Formula & Symmetry & Functional & Result \\
\hline
RbBa$_{2}$Bi$_{5}$ & No. 36 & r2SCAN+rVV10 & ρ$_{calc}$ 7.33 g/cm^3; formation energy ΔE$_{cp}$ relative to the most competing phases 39 meV per atom; cohesive energy per atom 2.95 eV per atom \\
TbCoSi & P4/nmm & r2SCAN meta-GGA & ρ$_{calc}$ 7.74 g/cm^3; formation energy ΔE$_{cp}$ relative to the most competing phases -45 meV per atom; DOS at E$_{F}$ 0.41 per eV per atom \\
SmFe2B6 & Immm & r2SCAN meta-GGA & ρ$_{calc}$ 6.63 g/cm^3; formation energy ΔE$_{cp}$ relative to the most competing phases 47 meV per atom; DOS at E$_{F}$ 0.26 per eV per atom \\
Ba3CaO4 & Amm2 & r2SCAN meta-GGA & ρ$_{calc}$ 5.34 g/cm^3; formation energy ΔE$_{cp}$ relative to the most competing phases 103 meV per atom; cohesive energy per atom 5.22 eV per atom \\
Cs2AgNbTe4 & Fddd & r2SCAN+rVV10 & ρ$_{calc}$ 5.03 g/cm^3; formation energy ΔE$_{cp}$ relative to the most competing phases -16 meV per atom; cohesive energy per atom 3.49 eV per atom \\
CuTa$_{3}$O$_{8}$ & No. 12 & r2SCAN+rVV10 & ρ$_{calc}$ 5.97 g/cm^3; formation energy ΔE$_{cp}$ relative to the most competing phases 227 meV per atom; cohesive energy per atom 6.87 eV per atom \\
La$_{2}$Te & No. 166 & r2SCAN+rVV10 & ρ$_{calc}$ 5.90 g/cm^3; formation energy ΔE$_{cp}$ relative to the most competing phases 179 meV per atom; cohesive energy per atom 4.71 eV per atom; DOS at E$_{F}$ 0.57 per eV per atom \\
La$_{2}$Pd$_{6}$B & No. 166 & r2SCAN meta-GGA & ρ$_{calc}$ 9.79 g/cm^3; formation energy ΔE$_{cp}$ relative to the most competing phases 10 meV per atom; cohesive energy per atom 5.06 eV per atom; DOS at E$_{F}$ 0.26 per eV per atom \\